thermal ALD of PtSi on Si-terminated PtSi(011) (axes b < a < c) from Pt(PF3)4, then SiCl4, then H2, doses: 10 Pa for 2 s then 100 Pa for 10 s then 100 Pa for 10 s, with 5 s purges by a mean-field microkinetic model on optB88-vdW//rev-vdW-DF2 (worse than guessing on published processes) (remark: this model missed its lab check; growth from the precursor alone may be false; saturation is unsure, as dense layers rebuild the surface; no growth of PtSi; that may be false, as this functional puts deposition too far uphill) -> net Pt growth per cycle (100 °C) 0.00 atoms/nm², net Si growth per cycle (100 °C) 0.00 atoms/nm²